compound, symmetry, system, method, remark, result
In2SnGeTe6, P31m, -, r2SCAN+D3(BJ), -, crystal density 5.939 g/cm3; mean nearest-neighbour distance 2.715 Å; lattice constant a 7.240 Å; c 7.308 Å; average nearest-neighbor distance around Ge (CN = 4) 2.584 Å; average nearest-neighbor distance around Sn (CN = 4) 2.697 Å
magnesium selenate, I-4, -, r2SCAN, -, softest optical mode frequency at q = 0 (negative if unstable) 99.80 1/cm
TaMo3C2N2, P3m1, -, rev-vdW-DF2, doubtful: it includes the strain energy of another functional's geometry, E_f -0.4 eV per atom
Hg4STe3, Cm, -, HSE06, -, E_f -0.3 eV per atom
TlSbF4, C2, +1% isotropic strain within the (001) plane, HSE06, -, theoretical minimum direct band gap 5.454 eV
Y4Au3Li, P4/mmm, -2.4% biaxial strain in the (001) plane, PBEsol, -, softest optical mode frequency at q = 0 (negative if unstable) 40.41 1/cm
ZnHfN2, I4_1/amd, -, AM05, -, electron band mass 0.38 m_0
TiRuCuSn, I-4m2, constrained to the TiRuIrSn lattice, HSE06, -, D(E) averaged from about 0.2 eV below to about 0.2 eV above E_F 0.709 states/eV per atom; average Fermi velocity 2.432 10⁵ m/s